Simulation summary

## rubidium potassium bismuth bromide RbK2BiBr6 (No. 146)
r2SCAN+rVV10 results
energy offset between the first and second valence bands: 0.32 eV

## Cs3BaCd2Cl9 (P-3m1)
r2SCAN+rVV10 results
energy offset between the first and second valence bands: 0.00 eV

## GeO (No. 19)
r2SCAN results
energy offset between the first and second valence bands: 0.00 eV

## rubidium aluminum selenide RbAlSe2 (No. 70)
r2SCAN+rVV10 results
energy offset between the first and second valence bands: 0.00 eV

## Tl2(SH)Cl (No. 11)
r2SCAN+rVV10 results
energy offset between the first and second valence bands: 0.24 eV

## gold iridium sulfide AuIrS2 (No. 15)
r2SCAN results
energy offset between the first and second valence bands: 0.55 eV

## Ca2TeI2 (No. 166)
r2SCAN+rVV10 results
energy offset between the first and second valence bands: 0.00 eV

## YAsO3 (No. 160)
r2SCAN results
energy offset between the first and second valence bands: 0.23 eV

## Li2Sb(CO3)(PO4) (No. 11)
r2SCAN results
energy offset between the first and second valence bands: 0.00 eV

## Y2(CO3)3 (No. 199)
r2SCAN results
energy offset between the first and second valence bands: 0.00 eV

## C8H5ClN2O2 (No. 14)
r2SCAN+rVV10 results
energy offset between the first and second valence bands: 0.00 eV

## strontium aluminum oxide SrAl2O4 (No. 178)
r2SCAN results
energy offset between the first and second valence bands: 0.00 eV